Simulation summary

r²SCAN+rVV10 run on HgInGaS4 [I-4] finished: calculated energy gap = 1.78 eV; vs experiment: HgInGaS4 (hexagonal): band gap 2.41 eV
r²SCAN+rVV10 run on Sc2O2Se [P-3m1] finished: calculated density = 4.70 g/cm^3, E_hull (compound itself excluded from the hull) = 11 meV per atom, cohesive energy of the solid = 6.64 eV/atom
r2SCAN run on Y3AsS3 [Pm-3m] finished: calculated smallest valence-to-conduction band separation at the same k-point = 0.73 eV
G0W0@r²SCAN run on Zr2Br6Cl [C2/m], start: r²SCAN finished: min. Eg^dir (G0W0, r2SCAN start) = 1.81 eV, lowest direct bandgap relative to the fundamental bandgap (one-shot GW from r2SCAN) = 0.13 eV